First-principles data

r2SCAN meta-GGA gives TaW3Ni2 (Cmmm, orthorhombic) a cell volume per atom of 14.4 Å³/atom.

DFT (PBEsol) predicts that V3Mn4Si (R-3m, rhombohedral) (+1% [1-100] uniaxial strain) has a cell volume per atom of 11.3 Å³/atom.

DFT-LDA gives Mg2CoCu3O6 (Pm, monoclinic) (parallel spins) (remark: doubtful) a cell volume per atom of 9.0 Å³/atom.

rVV10 predicts that C6FI2N3O6 (C2, monoclinic) (-2% [001] uniaxial strain) has a cell volume per atom of 15.8 Å³/atom.